{"compound": "free-standing (100) slab of tetragonal (P42/nmc) HfO₂ with 8 cation layers", "system": "indices defined for lattice constants 3.6, 3.6, 5.2 Å, nothing adsorbed", "method": "r²SCAN+rVV10", "remark": "this method missed its lab check; the film left that phase as it relaxed, and what it became depends on the search", "change from the bulk in the spacing between cation layers 1 and 2 (counted from the surface, mean of both faces) [%]": -34.9, "change from the bulk in the spacing between cation layers 2 and 3 (counted from the surface, mean of both faces) [%]": 38.5, "change from the bulk in the spacing between cation layers 3 and 4 (counted from the surface, mean of both faces) [%]": -26.9, "change from the bulk in the spacing between cation layers 4 and 5 (counted from the surface, mean of both faces) [%]": 32.8}